Calculated properties

Compound & Symmetry & System & Method & Remark & Result \\
\hline
Tl2TeO3 & Cm & - & r²SCAN & - & density 7.69 g/cm3; formation energy ΔE$_{cp}$ relative to the most competing phases 56 meV atom⁻¹; atomisation energy per atom 3.43 eV per atom \\
B$_{2}$N$_{2}$Zn & P$\bar{3}$m1 & - & r2SCAN+rVV10 & - & formation enthalpy -1.10 eV per atom \\
BiAlB2S6 & P1 & - & r2SCAN+rVV10 & without LO-TO splitting & ω$_{max}$(Γ) 991 cm-1 \\
Sr(HF)2(HF2)F & Pcca & - & r²SCAN & - & V/N 10.9 A^3/atom \\
H$_{2}$NaPS$_{4}$ & P2$_{1}$ & - & r2SCAN+rVV10 & - & shear modulus μ 5.4 GPa; E-modulus 14.4 GPa \\
BiCsF$_{6}$ & R$\bar{3}$ & - & HSE06 & - & calculated smallest direct band-gap energy E$_{g}$,dir 5.57 eV \\
BiHNbTe & R3m & - & r²SCAN & - & maximum magnetic moment on an individual atom 0.22 Bohr magnetons; magnetization 0.07 T; unsigned degree of spin polarisation at E$_{F}$ 18 %; min(E$_{non}$-FM) − E$_{FM}$ 0.0 meV per magnetic atom \\
Be$_{2}$CuGaS$_{4}$ & I$\bar{4}$ & temperature: 300, bands: hse06, carriers: holes, doping: 19 & perturbation theory (r2SCAN) & - & electronic contribution to the dielectric constant as entered in AMSET 5.9 \\
F$_{5}$RbSn$_{2}$ & Imm2 & - & an independent-particle absorption spectrum (r2SCAN+rVV10, shifted to HSE06's gap) & by direct transitions alone, 0.06 eV above the indirect gap & E(α = 1 μm⁻¹) 4.51 eV \\
CaMgO$_{6}$Pt$_{2}$ & C2/m & temperature: 300 & r²SCAN & - & Λ$_{50}$ at 300 K (phonon BTE, r2SCAN) 69.0 nm \\
Au$_{2}$Nb & P6/mmm & - & r²SCAN & - & V/N 17.2 A^3/atom \\
I$_{2}$IrReTh$_{2}$ & R3m & - & r²SCAN & the magnetic order is undecided & maximum magnetic moment on an individual atom 0.22 Bohr magnetons; magnetization 0.02 T; unsigned degree of spin polarisation at E$_{F}$ 50 %; min(E$_{non}$-FM) − E$_{FM}$ 0.0 meV per magnetic atom \\